| compound | space group | case | functional | remark | result |
|---|---|---|---|---|---|
| a-SiOₓ (x = 1.75, Si<sub>40</sub>O<sub>70</sub> model) | - | reaction Si-Si + H2O → Si-OH + H-Si of one molecule with one Si-Si bond, at one 2.32 Å bond picked for a low transition state and as typical, with the attacked Si bonded to 3 O and 1 Si, and the leaving Si to 3 O and 1 Si at angles of 103°, 111° and 119° to the bond, in the product | r2SCAN+rVV10 | the glass is a bond-switching model; other bonds change too | internuclear distance r(Si–Si), attacked atom to leaving atom 2.84 Å; d(Si–O) between the attacked atom and the O from the molecule 1.67 Å; d(O_molecule–H_transferred) 2.16 Å; separation between the departing silicon and the hydrogen being transferred 1.49 Å |
| surface reaction CH<sub>3</sub>N(CH)CH<sub>3</sub>_ads → CH<sub>3</sub>N(C)CH<sub>3</sub>_ads + H_ads on single-crystal Rh(111) | - | - | harmonic transition-state theory on optB88-vdW//rev-vdW-DF2 | the same calculation in rev-vdW-DF2 missed its lab check on barriers | lg(k<sub>fwd</sub>/s⁻¹) at 200 °C 9.2; lg(k<sub>fwd</sub>/s⁻¹) at 300 °C 10.0; lg(k<sub>fwd</sub>/s⁻¹) at 400 °C 10.6; log10(k<sub>rev</sub>/s⁻¹) at 300 °C, per site at unit coverages 3.0 |
| indium zinc oxide (amorphous, 1 In per 3 Zn) | - | Zn atom (bonded to 4 O at 1.94 to 2.00 Å), defect-free quenched configuration #3 | r2SCAN with semicore states | such values missed their lab check; a learned potential made the glass | C_Q (e²qQ/h) of ⁶⁷Zn 17.9 MHz |
| gas-phase electron-impact dissociative ionization YCl<sub>3</sub>(CO) + e⁻ → Cl⁺ + YCl<sub>2</sub>(CO) + 2e⁻ | - | - | CCSD(T)//ωB97X-D3(BJ) | not checked against measurements | thermodynamic threshold (T = 0 K) 18.14 eV |
| adsorbed AlF on Ir(111) | - | - | detailed balance with unit sticking on RPBE//rev-vdW-DF2 | the same calculation in rev-vdW-DF2 missed its lab check on binding energies | base-10 logarithm of the desorption rate constant in s⁻¹ at 200 °C -15.4; base-10 logarithm of the desorption rate constant in s⁻¹ at 300 °C -10.0; base-10 logarithm of the desorption rate constant in s⁻¹ at 400 °C -6.2 |
| gas-phase dissociation SbH2(OEt) → SbH(OEt) + H | - | - | B2GP-PLYP-D3(BJ)//ωB97X-D3(BJ) | not checked against measurements | D_0 2.67 eV |
| gallium zinc oxide (amorphous, 2 Ga per 1 Zn) | - | O atom (bonded to 3 Ga; 2.83 Å from the defect) at interstitial H (charge -1; as H on metal; nearest metals Ga at 1.6 Å, Zn at 1.8 Å, Ga at 2.9 Å, Ga at 3.2 Å and Zn at 3.2 Å) | r2SCAN | not checked against measurements; a learned potential made the glass; usually not the lowest form at this charge; includes a lasting rearrangement of the glass; without the cell's charged background, about 0.2 eV higher per unit of positive charge; with the core hole its sign may differ | initial-state O 1s binding energy relative to the average for oxygen in the defect-free film 0.56 eV; change in the atom's initial-state O 1s binding energy on introducing the defect 0.30 eV |
| quartz (SiO<sub>2</sub>) | P3<sub>2</sub>21, no. 154 | Al–F complex (AlSi–FO), charge 0, C1 symmetry, atom: the defect's Al, with 3 O and 1 F as neighbours | r2SCAN | - | Einstein wavenumber ν̃_E in the stiffest direction with the remaining atoms held fixed 655 cm⁻¹; single-atom vibrational frequency along the axis of intermediate stiffness with all other atoms frozen 623 cm⁻¹; ν̃_E (softest axis, all other atoms fixed) 345 cm⁻¹ |
| InGaZnO<sub>4</sub> quenched into the amorphous state at 3 K ps⁻¹ | - | Ga atom (bonded to 4 O; 2.99 Å from the defect) at an O vacancy holding two H (charge 0; as two H on metals; the missing O was bonded to 2 In and 1 Ga; nearest metals Ga at 1.9 Å, In at 2.0 Å, In at 2.5 Å, Zn at 3.1 Å and Ga at 3.4 Å) | HSE06 on r2SCAN geometries | such values missed their lab check; a learned potential made the glass | ⁷¹Ga C_Q 13.1 MHz |
| Ru | Fm-3m | Cd on Ru's site at the intrinsic stacking fault on (111) | PBEsol on rescaled r2SCAN geometries (VASP) | not checked against measurements; the reference site may not be converged | E<sub>seg</sub> at the site nearest the fault plane, negative for binding 0.705 eV; ΔE<sub>seg</sub> (most favorable site near the fault, negative = segregation favored) -0.098 eV |
| the gas-phase dissociative ionization e⁻ + Zr(CF3)(OMe)3 → Zr(CF3)(OMe)2 + OCH3⁺ (rearranged) + 2 e⁻ | - | - | PBE0-D3(BJ)//ωB97X-D3(BJ) | not checked against measurements | thermodynamic threshold (T = 0 K) 12.15 eV |
| aqueous cleavage of the Si-O bond of SiF3-OSO2OH (a cluster model of SiO2 in sulfuric acid) by F⁻ | - | 3 extra explicit H2O, [etchant] = 1 M, associative pathway | ωB97M-V/SMD//B3LYP-D4 | this method missed its lab check | ΔG‡(25 °C, largest rise from reactants or any earlier minimum) 20.9 kJ/mol; lg(k/s⁻¹) per bond from Eyring theory at 25 °C and c(etchant) = 1 mol/L 9.1 |